Simulation summary

We ran r2SCAN, from the optical spectrum on Pt₂Ge in I4/mmm, no. 139 and found that its free-carrier plasma frequency ω_p is 7.17 eV. We ran an optimally tuned hybrid (PBE-based, with a spin-orbit correction) on pyrochlore Y2Ti2O7 in Fd-3m and found that its theoretical direct–fundamental bandgap difference (optimally tuned hybrid functional) is 0.00 eV. When RbBiTi₂O₆ in Amm2, no. 38 is calculated with DFT (LDA), the density is 6.41 g cm⁻³. When AlOs(CN)₅ in Imm2, no. 44 is calculated with r2SCAN+rVV10, the total magnetic moment per atom is 0.00 Bohr magnetons per atom. We ran r2SCAN+rVV10 on RbLiCl2 in P4/nmm and found that its average volume per atom is 25.3 Å³ per atom. When Bi₂Sn₂Te₅ in P3̄m1, no. 164 is calculated with DFT-r2SCAN, the density is 6.88 g cm⁻³, the E_hull (compound itself excluded from the hull) is 2 meV per atom and the cohesive energy E_c is 2.76 eV per atom. We ran DFT-HSE06 on Si₂O(PO₄)₂ in C2/m, no. 12 and found that its theoretical E_g (direct) is 7.73 eV. When CaZnAsF in P4/nmm, no. 129 is calculated with r2SCAN+rVV10, the total magnetic moment per atom is 0.00 Bohr magnetons per atom.